First-principles data

| crystal | space group | system | theory | remark | result |
|---|---|---|---|---|---|
| MnCoZn₂ | I4/mmm | 3 GPa | DFT-PBEsol | doubtful | E_MCA (positive: easy axis, negative: easy plane) 0.091 meV/atom; MCA energy density (+ easy axis, − easy plane) 1.209 MJ/m³ |
| Mn₂CoNi | Cmmm | - | DFT (LDA) | doubtful | E_MCA (positive: easy axis, negative: easy plane) 0.021 meV/atom; MCA energy density (+ easy axis, − easy plane) 0.329 MJ/m³; orbital contribution to the magnetic moment of the most magnetic element 0.006 μB |
| FePt₅ | Cmmm | - | DFT-PBEsol | doubtful | E_MCA (positive: easy axis, negative: easy plane) -0.186 meV/atom; MCA energy density (+ easy axis, − easy plane) -2.047 MJ/m³ |
| MnPtCo₂ | P4/mmm | - | DFT-PBEsol | doubtful | E_MCA (positive: easy axis, negative: easy plane) 0.568 meV/atom; MCA energy density (+ easy axis, − easy plane) 7.845 MJ/m³ |
| Fe₇InN₂ | P4/mmm | - | DFT-PBEsol | doubtful | E_MCA (positive: easy axis, negative: easy plane) 0.026 meV/atom; MCA energy density (+ easy axis, − easy plane) 0.390 MJ/m³ |
| MnAuLi | I4mm | at the lattice parameters of MnAuAg | DFT-PBEsol | doubtful | E_MCA (positive: easy axis, negative: easy plane) -0.021 meV/atom |
| FePtAgCu | I4̄m2 | - | DFT-PBEsol | doubtful | E_MCA (positive: easy axis, negative: easy plane) -0.065 meV/atom |
| Ni₃Pt | P6₃/mmc | - | DFT-PBEsol | doubtful | E_MCA (positive: easy axis, negative: easy plane) -0.131 meV/atom; MCA energy density (+ easy axis, − easy plane) -1.804 MJ/m³ |
| Fe₂Sb₃ | R3̄c | under biaxial strain of +0.75% in the (0001) plane | rVV10 | doubtful: the run may have ended in a false, metastable or unconverged electronic or spin state | E_MCA (positive: easy axis, negative: easy plane) 0.068 meV/atom; MCA energy density (+ easy axis, − easy plane) 0.531 MJ/m³ |
| CuAl2-type iron distannide | - | -2.4% (001) biaxial strain, out-of-plane dimension fixed | DFT-PBEsol | doubtful: differences from other cells or methods may come from unequal k-meshes, smearings or other settings | E_MCA (positive: easy axis, negative: easy plane) -0.228 meV/atom; MCA energy density (+ easy axis, − easy plane) -2.117 MJ/m³; orbital contribution to the magnetic moment of the most magnetic element 0.034 μB |
| Co₃Pd₂ | P3̄m1 | - | DFT-PBEsol | doubtful | E_MCA (positive: easy axis, negative: easy plane) 0.052 meV/atom; MCA energy density (+ easy axis, − easy plane) 0.684 MJ/m³ |
| Cr₃Co | Pm3̄n | +1.6% [001] uniaxial strain | DFT (LDA) | doubtful | E_MCA (positive: easy axis, negative: easy plane) -0.003 meV/atom; MCA energy density (+ easy axis, − easy plane) -0.051 MJ/m³; orbital contribution to the magnetic moment of the most magnetic element 0.020 μB; strain energy per atom 3.603 meV/atom; longitudinal stress in uniaxial tension (+) or compression (−) 6.854 GPa |
| FeCoIn | I4mm | - | DFT-PBEsol | doubtful | E_MCA (positive: easy axis, negative: easy plane) -0.030 meV/atom; MCA energy density (+ easy axis, − easy plane) -0.353 MJ/m³ |
| MnCoGe | P6₃/mmc | - | DFT-PBEsol | doubtful | E_MCA (positive: easy axis, negative: easy plane) -0.023 meV/atom |
| Co₂IrNi₃Ga₂ | P4̄m2 | - | DFT-PBEsol | doubtful | E_MCA (positive: easy axis, negative: easy plane) -0.086 meV/atom |
| W2CoPtNi2 | P4mm | - | DFT-PBEsol | doubtful | E_MCA (positive: easy axis, negative: easy plane) -0.080 meV/atom; MCA energy density (+ easy axis, − easy plane) -0.992 MJ/m³ |
| Fe₆IrPdAl₈ | I4/mmm | - | DFT-PBEsol | doubtful | E_MCA (positive: easy axis, negative: easy plane) -0.029 meV/atom; MCA energy density (+ easy axis, − easy plane) -0.382 MJ/m³ |
| TiMn₂Fe₅ | I4/mmm | - | DFT (LDA) | doubtful | E_MCA (positive: easy axis, negative: easy plane) 0.025 meV/atom; MCA energy density (+ easy axis, − easy plane) 0.392 MJ/m³; orbital contribution to the magnetic moment of the most magnetic element 0.030 μB |
| MoCo₄Pt | F4̄3m | +3% (001) biaxial strain, out-of-plane dimension fixed | DFT (LDA) | doubtful | E_MCA (positive: easy axis, negative: easy plane) -0.008 meV/atom; MCA energy density (+ easy axis, − easy plane) -0.105 MJ/m³; orbital contribution to the magnetic moment of the most magnetic element 0.039 μB; strain energy per atom 40.47 meV/atom; average in-plane normal stress (+ tensile, − compressive) 17.20 GPa |
| Co₂Pt | P3̄m1 | - | WC | doubtful | E_MCA (positive: easy axis, negative: easy plane) -0.023 meV/atom; MCA energy density (+ easy axis, − easy plane) -0.296 MJ/m³ |
| MnAu₄CuGa₂ | P4/mmm | at the lattice parameters of MnRh₄CuGa₂ | DFT-PBEsol | doubtful | E_MCA (positive: easy axis, negative: easy plane) 0.183 meV/atom; MCA energy density (+ easy axis, − easy plane) 2.241 MJ/m³ |
| MnCu₃Te₄ | P4̄2m | at the lattice parameters of MnFe₃Te₄ | DFT-PBEsol | doubtful | E_MCA (positive: easy axis, negative: easy plane) 0.014 meV/atom; MCA energy density (+ easy axis, − easy plane) 0.099 MJ/m³ |
| FePt₂Mn | Pmmm | - | DFT-PBEsol | not the ground state | E_MCA (positive: easy axis, negative: easy plane) -1.123 meV/atom; MCA energy density (+ easy axis, − easy plane) -13.08 MJ/m³; orbital contribution to the magnetic moment of the most magnetic element 0.037 μB; Poisson's ratio from the Hill-averaged bulk and shear moduli 0.299; aggregate compressional wave velocity VP 4.453 km s⁻¹; polycrystalline transverse sound velocity 2.384 km s⁻¹ |
| Fe₄IrMnSi₂ | P4̄m2 | - | DFT (LDA) | doubtful | E_MCA (positive: easy axis, negative: easy plane) -0.076 meV/atom; MCA energy density (+ easy axis, − easy plane) -1.116 MJ/m³ |